Calculated properties

[Ta(C<sub>2</sub>F<sub>3</sub>O<sub>2</sub>)(OH)<sub>4</sub>(H<sub>2</sub>O)](aq), distorted octahedral, singlet, ligand bound by 1 carboxyl O; ligand, in any protonation state: trifluoroacetate / ωB97M-V/SMD//B3LYP-D4 with no outer waters / Ta–O(carboxy) WBI: 0.37 / Ta–OH Wiberg bond index (min): 0.93 / maximum Ta–OH Wiberg bond index: 0.95 / Wiberg bond order between Ta and coordinated water: 0.30